formula	space group	theory	longitudinal speed of sound in a polycrystal [km/s]	transverse speed of sound in a polycrystal [km/s]	elastic Debye temperature [K]
HfPtSi	P6$_3$mc	PBEsol	4.579	2.419	315.9
V$_3$Mo$_5$	Im$\bar{3}$m	PET-OMAD-S (machine-learned potential)	5.952	2.791	384.7
double antiperovskite Na$_6$OSI$_2$	-	MACE-MPA-0 (machine-learned potential)	3.809	2.272	256.4
MgZn2CdS2Se2	Pm	PBEsol	4.541	2.236	263.1
YMgLaAg	F$\bar{4}$3m	PET-MAD-S 1.6 (machine-learned potential)	3.539	1.835	202.9
ordered CsAuZnTe$_{1.5}$Se$_{0.5}$	Cm	PBEsol	2.058	0.989	104.1
Mn$_2$Pt$_3$Cu	P4/mmm	PBEsol	4.622	2.484	345.5
MgLa$_3$O	Pm$\bar{3}$m	vdW-DF3-opt2	4.261	2.417	268.8
Pd$_4$S$_3$O	I$\bar{4}$2m	PBEsol	4.763	1.791	237.2
ordered Sc$_3$Al$_{0.5}$Ga$_{0.5}$N	Fm$\bar{3}$m	PBEsol	7.816	4.845	624.6
ordered Ba$_{0.5}$Sr$_{1.5}$BiInS$_5$	Cm	PBEsol	3.928	2.170	246.5
Ba$_2$AlAsO$_6$	Fm$\bar{3}$m	MACE-MPA-0 (machine-learned potential)	6.364	3.459	497.6